Computed values

A mercury-on-silver substitution (5-fold site) in Ag2Mo2O7 in P-1, triclinic (substituted fraction x = 1/8) was studied in r2SCAN (remark: doubtful: the result may have an error that comes from the set-up or the analysis), where its doped-site bond distance d_avg, averaged over the 5 nearest neighbours equals 2.455 Å. A cobalt-on-niobium substitution in Nb2O5 in C2/m, monoclinic (dopant: Co, 25%) was studied in PBEsol (remark: doubtful: the cells may be in different spin or electronic states, so their differences needn't come from the stated change), where its doped-site bond distance d_avg, averaged over the 5 nearest neighbours equals 1.773 Å and its volumetric strain based on volume per atom equals -10.37 %. Within r2SCAN, a gallium-on-cadmium substitution in Pb4CdS5 in I4, tetragonal (substituted fraction x = 1/4) (remark: doubtful: the k-mesh, or the interpolation on it, may be too coarse) is found to have a doped-site bond distance d_avg, averaged over the 5 nearest neighbours of 2.466 Å.